DFT results

Task: estimate the HSE06 on r2SCAN geometries result for a Zn atom (bonded to 5 O; to 4 O without the defect; 2.73 Å from the defect) at interstitial H (charge -1; as H on metal; nearest metals Zn at 1.7 Å, Zn at 1.9 Å, In at 2.5 Å, Zn at 2.6 Å and Zn at 2.7 Å) in In-Zn-O in the amorphous phase (In:Zn at. ratio 1:5) (remark: such values missed their lab check; a learned potential made the glass; usually not the lowest form at this charge).
Answer: QCC C_Q for Zn-67 24.4 MHz

Q: What does hybrid DFT (HSE06) give for Mn incorporated on the Ti sublattice in anatase TiO2 (ground-state configuration in each charge state) (remark: not checked against measurements)?
A: The trace of the relaxation volume tensor for q = -1, EF at the VBM is 1.6 Å3 and the relaxation volume in charge state -1 with the Fermi level at the conduction band minimum is 1.8 Å3.

Task: estimate the DFT (r2SCAN) result for the H–H complex (H_i–H_i) in wurtzite ZnO in P63mc (q = 0).
Answer: mean Bader charge per atom for 3 Zn atoms lying 2.1 Å from the defect center 1.28 e, mean Bader charge per atom for 3 O atoms lying 2.3 Å from the defect center -1.27 e, mean Bader charge per atom for 3 O atoms lying 2.4 Å from the defect center -1.27 e, mean Bader charge per atom for 3 Zn atoms lying 2.6 Å from the defect center 1.27 e and mean Bader charge per atom for 2 Zn atoms lying 3.9 Å from the defect center 1.27 e

Q: What does DFT-PBEsol give for the band of the antisymmetric Ge-H stretch of GeH3 bonded to Ge (2 modes per cell) at the reacting site after the step GeH4(g) → GeH3* + H* (at neighbouring atoms of two dimers in one row (bare Ge and bare Ge)) on clean Si(001)-2×1 (2.4 nm² cell) (remark: not checked against measurements; the product may have lower forms; rough, from few k-points)?
A: The absolute IR intensity A per cell (E ∥ surface, both directions summed) is 230 km/mol.

Task: estimate the RPBE//rev-vdW-DF2 result for the loss of one H atom from adsorbed CH3C(CH2)CH3 to the Al/Ni-terminated NiAl(110) surface, leaving CH3C(CH2)CH2* and H*.
Answer: Ea,app (from the gas-phase reactant) 1.34 eV

Q: What does r2SCAN on r2SCAN+rVV10 geometries give for a C atom (bonded to H and 2 C, and to Rh of the surface; C-C 1.47 to 1.50 Å, C-surface Rh 2.09 Å) of intact adsorbed Ru(EtCp)2 on bare Rh(111) (coverage 1.01 per nm²) (remark: partly dissociated, with a bond stretched by over 18%)?
A: The C Bader charge (ground state) is -0.07 e, the Q_Bader of C (final state, incl. core-hole charge) is -1.07 e and the gain in QTAIM electron population of the adsorbate due to the core hole (exaggerates the charge transfer) is 0.92.

Q: What does r2SCAN-D4//ωB97X-D3(BJ) give for electron-attachment-induced dissociation of gaseous InH into H⁻ and a neutral indium atom (remark: not checked against measurements)?
A: The 0 K thermochemical limit for the reaction is 1.74 eV.

Task: estimate the PBEsol ΔSCF on r2SCAN+rVV10 geometries result for a surface Ru atom (bonded to H and 9 Ru, and to Al of the adsorbate; 0.1 Å above the adsorbate-free surface's top heavy atom) beside intact adsorbed AlHMe2 on bare Ru(0001) slab (adsorbate coverage of 0.99 per nm²) (remark: its lab check passed, but had no case like this; at best metastable, as a reacted form is lower).
Answer: EB(Ru 3d5/2) (EF = 0, calibrated to one experimental line) 279.74 eV and Ru 3d5/2 binding energy shift relative to the substrate peak -0.26 eV

Task: estimate the hybrid DFT (HSE06) result for interstitial H in amorphous In-Zn oxide (In:Zn = 1:1) (mean over 3 sites with 1 In + 2 Zn around the site) (remark: a learned potential made the glass; not checked against measurements; in r2SCAN it would probably ionise first at some sites; a larger cell would probably lower r2SCAN's barrier at some sites).
Answer: smallest activation energy for an elementary H jump between metal cations, charge state -1 1.09 eV

Q: What does binary-encounter-Bethe (BEB) theory on Hartree-Fock orbitals with an ωB97M-V threshold give for gaseous Mo(O)Et (name: ethyloxomolybdenum) (remark: not checked against measurements; Hartree-Fock's electronic state may differ from DFT's)?
A: The ⟨σ_ion v⟩ for Maxwellian electrons at kT_e = 2 eV is 5.7e-16 m³/s, the ⟨σ_ion v⟩ for Maxwellian electrons at kT_e = 3 eV is 3.3e-15 m³/s, the ⟨σ_ion v⟩ for Maxwellian electrons at kT_e = 5 eV is 1.8e-14 m³/s and the ⟨σ_ion v⟩ for Maxwellian electrons at kT_e = 10 eV is 8.3e-14 m³/s.

Task: estimate the hybrid DFT (HSE06) result for an O vacancy (charge +1; the missing O was bonded to 3 In and 1 Zn; nearest metals In at 2.1 Å, Zn at 2.2 Å, In at 2.2 Å, In at 2.6 Å and Ga at 3.3 Å) in amorphous In-Ga-Zn-O (In:Ga:Zn = 2:1:1) (remark: not checked against measurements; a learned potential made the glass; it may ionize in a larger cell).
Answer: energy relative to the average of the two neighboring charge states (positive if this form is never stable) 1.10 eV

Q: What does rev-vdW-DF2 give for the band of the O-H stretch of hydrogen-bonded OH bonded to two Hf (the higher in wavenumber of 2 such; one mode per cell) at the reacting site after the step O-H* + MoO2Cl2 → O-MoO2Cl* + HCl on hydroxylated (-111)-oriented monoclinic HfO2 surface with 2.3 × 10¹⁴ terminal and 2.3 × 10¹⁴ bridging OH per cm² (lateral cell size 1.3 nm²) (remark: such values missed their lab check in r2SCAN+rVV10; the product may have lower forms)?
A: The harmonic vibrational frequency is 3524 1/cm.

Q: What does DFT (r2SCAN) give for migration of the In_Ga–v_Ga pair in wurtzite GaN (path: the lowest for long-range travel within one plane, charge -3) (remark: a rival form or path lies close; not checked against measurements)?
A: The lowest principal value of the elastic dipole difference, saddle point minus orientation-averaged ground state (positive = expansive) is -11.8 eV, the intermediate principal value of the saddle-point elastic dipole tensor relative to the orientation-averaged ground state (positive = expansive) is -3.5 eV and the largest principal value of the saddle-point elastic dipole tensor relative to the orientationally averaged ground-state dipole tensor (positive for lattice expansion) is 5.3 eV.

Task: estimate the rev-vdW-DF2 result for C2H5 adsorbate on CoSi2(111), Si-terminated.
Answer: Bader charge on the adsorbate (net) -0.57 e, Δφ on adsorption at 1.12 nm² per adsorbate -0.28 eV and highest-frequency harmonic mode of the adsorbate 2996 1/cm

Q: What does RPBE on rescaled PBEsol geometries give for Cl atom adsorption on the (100) surface of cubic Cu in Fm-3m (Cl adsorbed at the step and coordinated to 2 Cu in the edge row, on unreconstructed stepped (9 -1 1) with 11.4 Å terraces and steps parallel to [011], one Cl every 7.6 Å along the step) (remark: not checked against measurements)?
A: The ΔE vs. lowest-energy terrace site is -0.28 eV.

Task: estimate the DFT (r2SCAN) result for an In atom (with a share of the trapped electrons; neighbours O at 2.12, 2.16, 2.18 and 2.57 Å; nearest metal Zn at 2.93 Å; 1.77 Å from the defect) at an O vacancy (charge 0; the missing O was bonded to 2 In and 2 Zn; nearest metals In at 1.8 Å, Zn at 2.0 Å, Zn at 2.1 Å, In at 2.4 Å and Zn at 3.2 Å) in amorphous In-Ga-Zn-O (In:Ga:Zn = 3:1:1) (remark: a learned potential made the glass).
Answer: Δns in the atomic sphere relative to the same atom without the defect 0.14